Calculated properties

At the GGA-PBEsol level, LaAgPb5 in No. 123 (under biaxial strain of -0.75% in the (001) plane) shows a density of states within about 0.2 eV of the Fermi level of 0.458 states/eV per atom and a mean in-plane stress, positive in tension of -0.281 GPa. According to GGA-PBEsol, MgZn3Te4 in No. 8 has a formation energy of -0.49 eV/atom. According to r²SCAN, Y2GeSiO7 in No. 8 has a shortest distance from Ge to its first shell of neighbours of 1.734 Å and a longest distance from Ge to its first shell of neighbours of 1.753 Å. At the LDA level, MnNbS4 in P-6m2 (remark: not the ground state; doubtful: it includes the strain energy of another functional's geometry) shows a formation energy of -0.91 eV/atom. According to GGA-PBEsol, CoPtCu in No. 156 (under biaxial strain of +0.8% in the (0001) plane) has a lattice constant a of 2.660 Å, a lattice constant c of 6.253 Å, a density of 13.76 g/cm³, a mean distance to the nearest neighbour of 2.529 Å, a shortest distance from Pt to its first shell of neighbours of 2.605 Å and a longest distance from Pt to its first shell of neighbours of 2.673 Å. According to CHGNet 0.3.0 (machine-learned potential), PbRu2TiO6 in No. 146 has a volume of 12.1 Å³/atom. According to GGA-PBE, Sn4GeSTe4 in No. 160 has a lattice constant a of 4.382 Å, a lattice constant c of 55.19 Å, a density of 5.916 g/cm³, a mean distance to the nearest neighbour of 2.983 Å, a shortest distance from S to its first shell of neighbours of 2.821 Å and a longest distance from S to its first shell of neighbours of 3.060 Å. At the revPBE level, TaNbV2O10 in No. 6 (under uniaxial strain of +2% in the [010] direction, other dimensions fixed) shows a hole mass (harmonic mean over directions) of 2.467 m_e.